DFT results

Compound & Space group & Theory & Result \\
\hline
Na3U2NpN6 & No. 12 & r2SCAN & magnitude of the U spin magnetic moment with spin-orbit coupling 0.65 Bohr magnetons; magnitude of the Np spin magnetic moment with spin-orbit coupling 2.09 Bohr magnetons; net spin moment μ_S from a spin-orbit calculation 3.69 μB per formula unit \\
KAgPuBr6 & No. 163 & r2SCAN+rVV10 & magnitude of the Pu spin magnetic moment with spin-orbit coupling 3.83 Bohr magnetons \\
Eu2Ir2GeC & No. 71 & r2SCAN & magnitude of the Eu spin magnetic moment with spin-orbit coupling 6.63 Bohr magnetons; net spin moment μ_S from a spin-orbit calculation 13.78 μB per formula unit \\
LiPu2Br6 & No. 162 & r2SCAN+rVV10 & magnitude of the Pu spin magnetic moment with spin-orbit coupling 5.02 Bohr magnetons; net spin moment μ_S from a spin-orbit calculation 10.72 μB per formula unit \\
CaCu3Sn4O12 & No. 204 & r2SCAN & magnitude of the Cu spin magnetic moment with spin-orbit coupling 0.67 Bohr magnetons; net spin moment μ_S from a spin-orbit calculation 2.99 μB per formula unit \\
Sr2Sc2Sb2S & No. 139 & r2SCAN+rVV10 & magnitude of the Sc spin magnetic moment with spin-orbit coupling 0.30 Bohr magnetons; net spin moment μ_S from a spin-orbit calculation 1.49 μB per formula unit \\
LiAcPuTe3 & No. 11 & r2SCAN+rVV10 & magnitude of the Pu spin magnetic moment with spin-orbit coupling 5.15 Bohr magnetons \\
Cs2Ce2US6 & C2/m & r2SCAN+rVV10 & magnitude of the Ce spin magnetic moment with spin-orbit coupling 0.98 Bohr magnetons; magnitude of the U spin magnetic moment with spin-orbit coupling 1.78 Bohr magnetons; net spin moment μ_S from a spin-orbit calculation 3.87 μB per formula unit \\